First-principles data

With r²SCAN shifted to the HSE06 gap, we obtain for K2NpRh2S6 (#12) a zero-frequency electronic refractive index of 2.66, an electronic contribution to the dielectric constant of 7.10, a refractive index at a wavelength of 589 nm of 3.04, a Δn(λ → ∞) of 0.427, a birefringence Δn at 589 nm of 0.729 and a direct-transition absorption onset at α = 1 × 10⁴ cm⁻¹ of 2.28 eV.
With r²SCAN shifted to the HSE06 gap + spin-orbit coupling, we obtain for Br8Pb3Tl2 (#12) a zero-frequency electronic refractive index of 2.15, an electronic contribution to the dielectric constant of 4.64, a refractive index at a wavelength of 589 nm of 2.30, a Δn(λ → ∞) of 0.049, a birefringence Δn at 589 nm of 0.074 and an Abbe number of 9.7.
With r²SCAN+rVV10 shifted to the HSE06 gap, we obtain for LiMgPo2Rb (#119) a zero-frequency electronic refractive index of 2.40, an electronic contribution to the dielectric constant of 5.76, a refractive index at a wavelength of 589 nm of 2.70, a Δn(λ → ∞) of 0.038, a birefringence Δn at 589 nm of 0.148 and a direct-transition absorption onset at α = 1 × 10⁴ cm⁻¹ of 2.19 eV.
Calculations on Ag3NbS4 (#215) with r²SCAN+rVV10 shifted to the HSE06 gap yield a zero-frequency electronic refractive index of 2.34, an electronic contribution to the dielectric constant of 5.49, a refractive index at a wavelength of 589 nm of 2.52, an Abbe number of 8.5, a direct-transition absorption onset at α = 1 × 10⁴ cm⁻¹ of 2.91 eV and a calculated absorption onset energy minus bandgap of 0.35 eV.
Calculations on BaGaGeH (P3m1) with r²SCAN shifted to the HSE06 gap yield a zero-frequency electronic refractive index of 3.74, an electronic contribution to the dielectric constant of 14.0, a refractive index at a wavelength of 589 nm of 4.22, a Δn(λ → ∞) of 0.754, a birefringence Δn at 589 nm of 0.521 and a direct-transition absorption onset at α = 1 × 10⁴ cm⁻¹ of 0.90 eV.
Calculations on C10H10Cl4N4Zn (#15) with r²SCAN+rVV10 shifted to the HSE06 gap yield a zero-frequency electronic refractive index of 1.79, an electronic contribution to the dielectric constant of 3.19, a refractive index at a wavelength of 589 nm of 1.83, a Δn(λ → ∞) of 0.296, a birefringence Δn at 589 nm of 0.336 and an Abbe number of 24.
With r²SCAN shifted to the HSE06 gap, we obtain for KO2Tl (#166) a zero-frequency electronic refractive index of 2.11, an electronic contribution to the dielectric constant of 4.44, a refractive index at a wavelength of 589 nm of 2.23, a Δn(λ → ∞) of 0.137, a birefringence Δn at 589 nm of 0.160 and a direct-transition absorption onset at α = 1 × 10⁴ cm⁻¹ of 2.69 eV.
With r²SCAN+rVV10 shifted to the HSE06 gap, we obtain for C10H14B2Cl4N2O4Pd (P-1) a zero-frequency electronic refractive index of 1.78, an electronic contribution to the dielectric constant of 3.17, a refractive index at a wavelength of 589 nm of 1.82, a Δn(λ → ∞) of 0.255, a birefringence Δn at 589 nm of 0.283 and an Abbe number of 24.
Calculations on cadmium metavanadate (CdV2O6) (#60) with r²SCAN shifted to the HSE06 gap yield a zero-frequency electronic refractive index of 2.44, an electronic contribution to the dielectric constant of 5.96, a refractive index at a wavelength of 589 nm of 2.58, a Δn(λ → ∞) of 0.192, a birefringence Δn at 589 nm of 0.232 and an Abbe number of 14.
With r²SCAN shifted to the HSE06 gap, we obtain for Ca2In6O12Ra (#174) a zero-frequency electronic refractive index of 2.00, an electronic contribution to the dielectric constant of 3.98, a refractive index at a wavelength of 589 nm of 2.04, a Δn(λ → ∞) of 0.029, a birefringence Δn at 589 nm of 0.028 and an Abbe number of 28.
With r²SCAN shifted to the HSE06 gap + spin-orbit coupling, we obtain for CsNaSbTl (#160) a zero-frequency electronic refractive index of 3.27, an electronic contribution to the dielectric constant of 10.7, a refractive index at a wavelength of 589 nm of 3.59, a Δn(λ → ∞) of 0.632, a birefringence Δn at 589 nm of 0.797 and a direct-transition absorption onset at α = 1 × 10⁴ cm⁻¹ of 0.96 eV.
With r²SCAN shifted to the HSE06 gap, we obtain for K2Np3O14Se2 (#2) a zero-frequency electronic refractive index of 1.84, an electronic contribution to the dielectric constant of 3.37, a refractive index at a wavelength of 589 nm of 1.88, a Δn(λ → ∞) of 0.101, a birefringence Δn at 589 nm of 0.111 and an Abbe number of 25.